Calculated properties

CSb2Sc2Y2(100) [I4/mmm] (11.1 Å film) was studied in HSEsol, where its theoretical Eg equals 0.00 eV.
IrNbTiV [F-43m] was studied in HSE12s, where its theoretical Eg equals 0.00 eV.
Within optPBE-vdW, BiFrPb(010) [Imm2] (10.8 Å film) is found to have a theoretical Eg of 0.28 eV.
Br2Cl2MgRb2 [I4/mmm] was studied in HSEsol, where its theoretical Eg equals 5.41 eV.